[WC] NaIO₃ (sodium iodate) (P6₃): calculated smallest direct gap = 4.104 eV
[r²SCAN] BaAu₂HfSe₃S (P1), at the lattice parameters of BaAg₂HfSe₃S: calculated smallest direct gap = 1.302 eV
[GW (G0W0@PBEsol)] ordered Mg₀.₆Zn₀.₄O (I4/mmm), under 6 GPa: calculated smallest direct gap = 5.369 eV
[SOGGA11-X] Bi₂STeSe (P2/m): calculated smallest direct gap = 2.091 eV
[HSE06] BaWF6 (R-3m), on the lattice of BaPbF6 (remark: doubtful: a missing or small moment may come from starting with too little spin, or none): calculated smallest direct gap = 1.577 eV
[HSEsol] SnCdTe2 (P3m1), -1.5% biaxial strain in the (0001) plane: calculated smallest direct gap = 0.403 eV
[HSE06] ordered Sn₀.₅Si₀.₅O₂ (Cmmm): calculated smallest direct gap = 4.231 eV
[M06-SX] CsPdBr₃ (C2/m): calculated smallest direct gap = 3.147 eV
[r²SCAN+D3(BJ)] chalcopyrite silver indium sulfide (I-42d), [100]–[001] shear strain: +1.5%: calculated smallest direct gap = 0.838 eV [experimental value: unstrained AgInS2 (chalcopyrite, I-42d): band gap 1.9 eV]
[GGA-PBEsol] AgHg₂BSe₂S₂ (Pmn2₁): calculated smallest direct gap = 0.300 eV
[HSE06] Al₃BP₄ (P-4m2): calculated smallest direct gap = 1.743 eV
[HSE06] InAl₂N₃ (Imm2), under biaxial strain of +3.6% in the (001) plane, other dimensions fixed: calculated smallest direct gap = 2.650 eV
[HSE06] MgHgZnTe₃ (Cm): calculated smallest direct gap = 1.642 eV
[PBEsol+SOC] Na₃Li₃TePo₂ (Imm2), uniaxial strain ε = +2.25% along [001]: calculated smallest direct gap = 1.094 eV
[HSE06] Sr2CdO3 (I4/mmm), at 8 GPa: calculated smallest direct gap = 3.585 eV
[r²SCAN] AlB₃P₄ (R3m): calculated smallest direct gap = 1.672 eV